According to DD-PBE0 on HSE06 geometries, La on Zr's site next to a vacancy of O in monoclinic ZrO2 in P21/c (charge -2, spin 1/2, on the O site with 3 Zr at a mean 2.09 Å, about C1 symmetry, nucleus: La with 7 O at 2.26 to 3.16 Å, part of the defect, 3.57 Å from the atom with the most spin) has a Voronoi spin population of the atom of 0.019 electrons. According to harmonic transition-state theory on rev-vdW-DF2, the formation of CH2* and O* from HCHO* on the Ru(0001) slab with Cp preadsorbed at a surface density of 1.9 nm⁻² (1.59 nm² cell) (remark: this method missed its lab check on clean surfaces' barriers; any barrier to entering the layer is left out) has a log₁₀ of the reaction probability per gas-surface collision at 300 °C, without blocking by the layer of -0.1. According to GGA-PBEsol, the band of the Si-O stretch of OH bonded to Si (mixed with the bend of OH bonded to Si; motion of the slab's own bonds; the higher in wavenumber of 2 such; one mode per cell) at the reacting site before the step O-H* + SiMe3(OEt) → O-SiMe2(OEt)* + CH4 on amorphous SiO2 with 4.1 OH per nm² (1.5 nm² cell) (remark: such values missed their lab check in r2SCAN+rVV10; one small patch, and a learned potential made the glass) has an ω_harm of 1057 cm-1. At the G0W0@ωB97X-D3(BJ)//ωB97X-D3(BJ) level, gaseous Hf(OMe)3(OSiMe3) (name: trimethoxo(trimethylsiloxo)hafnium) (remark: not checked against measurements) shows an ionization energy of occupied level 19, counted from the highest, degenerate levels grouped of 30.0 eV.